First-principles data

hexagonal Be5Ca [P6/mmm] | r²SCAN | density: 1.99 g/cm³ | energy above competing phases: 200 meV/atom | cohesive energy: 3.41 eV/atom | states at Fermi level: 0.33 per eV per atom